We ran GGA-PBEsol on In (I4/mmm, no. 139) and found that its density is 7.392 g cm⁻³, its mean distance to the closest neighbouring atom is 3.227 Å, its a-axis length is 3.813 Å, its c-axis lattice parameter is 3.548 Å and its average distance from In to its 10 nearest neighbors is 3.292 Å. As measured, it has a density of 7.31 g/cm³ (distorted ccp) and a = 4.598 Å (tetragonal, 298 K, face-centred cell). When La2FeRuAl6 (P4/mmm, no. 123) (2/2 superlattice) is calculated with r2SCAN meta-GGA, the density is 4.963 g cm⁻³, the mean distance to the closest neighbouring atom is 2.497 Å, the a-axis length is 4.641 Å, the c-axis lattice parameter is 18.53 Å, the average distance from Ru to its 6 nearest neighbors is 2.340 Å and the average distance from Fe to its 6 nearest neighbors is 2.299 Å. When SrCaAg2P2 (P-3m1) is calculated with r2SCAN meta-GGA, the density is 5.084 g cm⁻³, the mean distance to the closest neighbouring atom is 2.748 Å, the a-axis length is 4.364 Å, the c-axis lattice parameter is 8.026 Å and the average distance from P to its 3 nearest neighbors is 2.520 Å. We ran r2SCAN meta-GGA on Ba2Ca2Mg3Cd (Cmm2, no. 35) (2/2 superlattice) and found that its density is 3.193 g cm⁻³, its mean distance to the closest neighbouring atom is 3.437 Å, its a-axis length is 8.252 Å, its unit cell dimension b is 11.54 Å, its c-axis lattice parameter is 11.80 Å and its average distance from Ba to its 8 nearest neighbors is 3.700 Å.